First-principles data

## La<sub>3</sub>TiSb<sub>5</sub> (P6<sub>3</sub>/mcm, no. 193)
HISS results
D(E) averaged from about 0.4 eV below to about 0.4 eV above E<sub>F</sub>: 0.242 states/eV per atom

## Co<sub>7</sub>Ni<sub>2</sub>Cu (P3m1, no. 156), Mn-on-Co substitution (site 5 of 7), 14.3% Mn doping
DFT-PBEsol results
unit-cell parameter a: 2.457 Å
length of lattice vector c: 19.97 Å
average distance from the impurity site to the 12 nearest atoms: 2.431 Å
volume change per atom: -0.428 %

## ScTiAl<sub>6</sub> (P4/mmm, no. 123), Cd-on-Al substitution (next to 8 Al, 2 Sc and 2 Ti), 1 in every 24 substituted
r²SCAN+SOC results
D(E) averaged from about 0.4 eV below to about 0.4 eV above E<sub>F</sub>: 0.368 states/eV per atom

## WCo4NiSi9 (R3m), neutral Ni interstitial, 45-atom cell, from the pure elements
DFT-r2SCAN results
formation energy: 0.1 eV

## rutile titanium dioxide (P4<sub>2</sub>/mnm, no. 136)
GW (G0W0@HSE06) results
computed bandgap energy: 3.6 eV
measured: band gap = 3.1 eV (rutile)

## TaNbSn (I4mm, no. 107)
PET-MAD-S 1.6 (machine-learned potential) results
K<sub>0</sub>: 159 GPa

## CaAu<sub>2</sub>GaAl(100) slab (I-4m2, no. 119), 4.1 Å thin film
DFT-PBEsol results
D(E) averaged from about 0.2 eV below to about 0.2 eV above E<sub>F</sub>: 0.945 states/eV per atom

## YAuBi<sub>2</sub> (C2/m, no. 12), Pt-on-Au substitution, 1 in every 8 substituted
AM05 results
D(E) averaged from about 0.4 eV below to about 0.4 eV above E<sub>F</sub>: 0.462 states/eV per atom

## rubidium tetrafluoromanganate(II) (Rb<sub>2</sub>MnF<sub>4</sub>) (C2/m, no. 12), Ni-on-Mn substitution, 1 in every 4 substituted
DFT-r2SCAN results
unit-cell parameter a: 5.911 Å
unit cell dimension b: 5.911 Å
length of lattice vector c: 7.508 Å
average distance from the impurity site to the 6 nearest atoms: 2.033 Å
volume change per atom: -2.137 %

## Ba<sub>5</sub>Sr<sub>4</sub>Mg(101) slab (P4/mmm, no. 123), 12.9 Å thin film
DFT-r2SCAN results
D(E) averaged from about 0.2 eV below to about 0.2 eV above E<sub>F</sub>: 1.504 states/eV per atom

## ZrTi<sub>3</sub>Pd<sub>12</sub> (P-3m1, no. 164)
HISS results
computed bandgap energy: 0.0 eV

## ilmenite-type lithium niobate (R-3, no. 148), Zn-on-Nb substitution, 12.5% Zn doping
DFT-r2SCAN results
total spin magnetic moment of the cell: 3 μB
largest atomic spin magnetic moment: 0.611 μB

## Sc<sub>2</sub>ZrO(10-10) slab (P6<sub>3</sub>/mmc, no. 194), 5.4 Å thin film
DFT-HSE06 results
workfunction: 3.1 eV

## HgSnS (P3m1), (11-20) surface, 5.9 Å film
DFT-PBEsol results
remark: doubtful: the reference from which the result counts may be unsound
γ<sub>surf</sub>: 0.2 J/m2

## MgCd<sub>3</sub>Hg<sub>3</sub>S<sub>7</sub> (P1, no. 1), Al-on-Cd substitution (site 1 of 3), 1 in every 6 substituted
r²SCAN-L results
remark: doubtful: it includes the strain energy of another functional's geometry
substitution energy E<sub>sub</sub>: -0.6 eV

## Ag<sub>7</sub>AuAlGeSb (Cm, no. 8)
SOGGA11 results
volume per atom: 19 Å^3/atom